First-principles data

| formula | space group | case | method | remark | result |
|---|---|---|---|---|---|
| Ba3Nb2O7 | I4/mmm | - | r2SCAN | - | elongation of the equilibrium shape 1; flatness of the equilibrium shape 2.037; share of the equilibrium shape on its main form of face 50 %; mean surface energy of the equilibrium shape 0.84 J/m²; formation energy of a 5 nm particle -2.953 eV per atom; sphericity of the equilibrium shape 0.83 |
| orthorhombic Pt$_{2}$MnSi (platinum manganese silicide) | No. 62 | - | r2SCAN | - | shear modulus 43 GPa; Young's modulus 118 GPa |
| trigonal ZrBi$_{3}$Ge$_{6}$O$_{18}$ | No. 143 | - | r2SCAN | - | density 5.86 g/cm³; energy above competing phases 137 meV/atom; cohesive energy 4.88 eV/atom |
| orthorhombic Ir-Zn-Al compound Ir$_{6}$ZnAl$_{5}$ | No. 65 | (010)-oriented surface | the study of adsorption in HSE06 (starting from r2SCAN's structures) | on one of two sides that nearly tie | adsorption energy of H by HSE06 -0.72 eV; adsorption energy of S by HSE06 -1.489 eV; adsorption energy of H less that of S by HSE06 0.77 eV |
| TiNiIr2 | P4/mmm | - | r2SCAN | - | net moment 0.00 μB per atom |
| trigonal CrTi$_{2}$F$_{9}$ (chromium titanium fluoride) | No. 164 | - | r2SCAN | the magnetic order is undecided | largest atomic moment 2.34 μB; magnetisation 0.07 T |
| Hf24AlGe15 | Imm2 | - | r2SCAN | - | volume 18.8 Å³ per atom |
| tetragonal In$_{2}$TeS$_{2}$ | No. 109 | - | HSE06 | - | theoretical least direct gap 2.51 eV |